First-principles data

We ran DD-PBE0 on HSE06 geometries on P on Si's site next to vanadium (V, which isn't a vacancy) on Si's site in 4H-SiC (P63mc) (4H polytype, charge 0, spin 1, on the quasi-cubic site of Si and the quasi-cubic site of Si, about C1 symmetry, nucleus: Si with 4 C at 1.85 to 1.90 Å, 3.04 Å from the atom with the most spin) and found that its ∫(ρ↑ − ρ↓) dV over the atom's Voronoi cell is 0.008 electrons.